* trigonal C1 Mo1 N1 Nb1 in P3m1, No. 156, -1.2% biaxial strain in the (0001) plane: r2SCAN calculated energy band gap 0.00 eV
* Na2CO3 in C2/m, +2% biaxial strain in the (010) plane, other dimensions held: HSE06@PBE calculated energy band gap 5.83 eV